DFT results

- NaTa2BS2 (space group R3m, rhombohedral): r2SCAN theoretical density 8.05 g/cc, energy relative to competing phases 59 meV atom⁻¹, atomisation energy per atom 6.00 eV per atom, DOS(E_F) 0.04 per eV per atom
- Co2AsS3 (space group P21, monoclinic): r2SCAN theoretical density 5.63 g/cc, energy relative to competing phases 34 meV atom⁻¹, atomisation energy per atom 3.97 eV per atom, DOS(E_F) 0.23 per eV per atom